First-principles data

When tetragonal ordered Mg0.5Hg0.5SiP2 in I-4 is calculated with HSE06, the theoretical band gap is 2.20 eV.

We ran r2SCAN on trigonal Ga2O7Si2 in P-31m (spin polarisation off) and found that its theoretical band gap is 5.22 eV.

When monoclinic FO2Sb in P2_1/c is calculated with HSE06, the theoretical band gap is 3.22 eV.

When trigonal BCoO6W in P321 is calculated with r2SCAN+U, the theoretical band gap is 1.64 eV.

When Ti3Fe4Ge in P4/mmm is calculated with r2SCAN, the theoretical band gap is 0.00 eV.

When triclinic (C2H5ON)(As4O6) in P-1 is calculated with HSE06+D3, the theoretical band gap is 5.05 eV.

When orthorhombic GeMoO5 in Pnma is calculated with r2SCAN+rVV10, the theoretical band gap is 2.71 eV.

When monoclinic calcium scandium oxide in C2/m is calculated with r2SCAN, the theoretical band gap is 2.24 eV.

We ran r2SCAN on trigonal CrPdTe2 in P-3m1 and found that its theoretical band gap is 0.00 eV.

We ran r2SCAN+rVV10 on tetragonal CoNi2Sb4Ti in P4/mmm and found that its theoretical band gap is 0.00 eV.

When monoclinic AgCoO6Se2 in P2_1/c is calculated with r2SCAN+U, the theoretical band gap is 0.39 eV.

When rhombohedral CdK4P2Rb2Te in R-3m is calculated with r2SCAN, the theoretical band gap is 1.32 eV.

When monoclinic aluminum(III) oxide in C2/m is calculated with r2SCAN, the theoretical band gap is 4.37 eV. Measurements on Al2O3 (C2/m) find a band gap of 7.4 eV (θ).

When BaLaV2O6 in P42/mmc is calculated with r2SCAN+U, the theoretical band gap is 0.53 eV.

We ran r2SCAN+U on tetragonal trichromium tetroxide in I4_1/amd and found that its theoretical band gap is 1.42 eV.

We ran r2SCAN on cubic Ba2HfIrO6 in Fm-3m and found that its theoretical band gap is 0.00 eV.

When hexagonal Cs6Pb3SnTe in P6_3mc (start: r²SCAN) is calculated with GW (G0W0 from r2SCAN), the theoretical band gap is 1.74 eV.

We ran HSE06 on tetragonal Na2Si4Sr in I-42m and found that its theoretical band gap is 1.61 eV.

When Mg5Te4S in P21 is calculated with r2SCAN+rVV10, the theoretical band gap is 3.16 eV.

We ran HSE06 on rhombohedral osmium dinitride in R-3 and found that its theoretical band gap is 0.00 eV.

We ran HSE06 on triclinic Al2Mn2O7 in P-1 and found that its theoretical band gap is 2.94 eV.

We ran r2SCAN+rVV10 on monoclinic Fe2S2Se in Cc and found that its theoretical band gap is 0.82 eV.

When monoclinic ordered Sn0.125Ge0.875P2 in P2/m is calculated with r2SCAN, the theoretical band gap is 1.21 eV.

We ran r2SCAN+U on monoclinic AgCu3MnO6Te in C2 and found that its theoretical band gap is 0.67 eV.